First-principles data

crystal; system; method; remark; BDE at 0 K [eV]
gas-phase dissociation AlMe3(thf) → AlMe3 + THF; thf: tetrahydrofuran; ωB97M-V//ωB97X-D3(BJ); not checked against measurements; 0.97
gas-phase dissociation ZrCpCl2 → ZrCl2 + Cp; -; PBE0-D3(BJ)//ωB97X-D3(BJ); not checked against measurements; 4.71